Calculated properties

r²SCAN gives CaCuPt2O6 [Cmmm] a magnetic moment per atom of 0.00 μB per atom.

r²SCAN+U predicts that Na2NiPdO4 [P2/m, No. 10] has a magnetic moment per atom of 0.00 μB per atom.

r²SCAN+U predicts that Mn2RuO6 [P4_2/mnm, No. 136] has a magnetic moment per atom of 0.44 μB per atom.

r²SCAN gives CsNaPd3Pb4 [P6/mmm, No. 191] a magnetic moment per atom of 0.00 μB per atom.

r²SCAN predicts that CdB2O4 [P21/c] has a magnetic moment per atom of 0.00 μB per atom.

r²SCAN gives BaIr2Sb2 [P3_221, No. 154] a magnetic moment per atom of 0.00 μB per atom.

GGA-PBE predicts that LiLaGdTe3 [Cmcm, No. 63] has a magnetic moment per atom of 0.00 μB per atom.

r²SCAN+D4 gives C2N2Se [Cmcm, No. 63] a magnetic moment per atom of 0.00 μB per atom.

r²SCAN gives La2Y3Pt2In4 [Pbam] a magnetic moment per atom of 0.00 μB per atom.

r²SCAN+rVV10 predicts that Na2ScInBr6 [P-3, No. 147] has a magnetic moment per atom of 0.00 μB per atom.

r²SCAN+U gives Tl2Ba3Fe3O12 [P1, No. 1] a magnetic moment per atom of 0.00 μB per atom.

r²SCAN+U predicts that Ac3BiFe4O12 [Pm, No. 6] has a magnetic moment per atom of 0.00 μB per atom.